Computed values

Calculations on Si on In's site next to Zn on Ga's site in CuAu-I ordered InGaAs2 [P-4m2] (In and Ga in alternate (001) planes (the real alloy is mostly random), charge 0) with r²SCAN (remark: such values missed their lab check; one k-point can split like atoms by about 0.3 eV) yield an As 3d BE(defective) − BE(pristine), initial state only, single atom, higher-valued of 2 kinds of site at 4.3 Å from the defect centre of 0.43 eV.

With r²SCAN, we obtain for a complex of an As-on-B antisite and interstitial H (As_B–H_i) in cubic boron arsenide [F-43m, no. 216] (q = +1) (remark: such values missed their lab check; one k-point can split like atoms by about 0.3 eV) an initial-state As 3d core-level binding energy shift relative to the pristine crystal for an atom 0.5 Å from the defect center of 0.32 eV, an initial-state As 3d core-level binding energy shift relative to the pristine crystal for an atom 2.0 Å from the defect center of 0.89 eV, a mean initial-state As 3d binding energy shift of 3 atoms at 3.4 Å from the defect centre, relative to the pristine crystal of 0.21 eV and a mean initial-state As 3d binding energy shift of 3 atoms at 3.7 Å from the defect centre, relative to the pristine crystal of 0.92 eV.

Calculations on a complex of a Ga-on-As antisite and a missing As atom (Ga_As–v_As) in zinc-blende gallium arsenide [F-43m, no. 216] (q = +1) with r²SCAN (remark: such values missed their lab check; one k-point can split like atoms by about 0.3 eV) yield a mean initial-state As 3d binding energy shift of 2 atoms at 3.4 Å from the defect centre, relative to the pristine crystal of 0.05 eV, a mean initial-state As 3d binding energy shift of 2 atoms at 3.5 Å from the defect centre, relative to the pristine crystal of 0.31 eV, a mean initial-state As 3d binding energy shift of 2 atoms at 5.0 Å from the defect centre, relative to the pristine crystal of 0.36 eV, a mean initial-state As 3d binding energy shift of 2 atoms at 5.1 Å from the defect centre, relative to the pristine crystal of 0.00 eV, an initial-state As 3d core-level binding energy shift relative to the pristine crystal for an atom 5.3 Å from the defect center of 0.19 eV and a mean initial-state As 3d binding energy shift of 2 atoms at 5.6 Å from the defect centre, relative to the pristine crystal of 0.37 eV.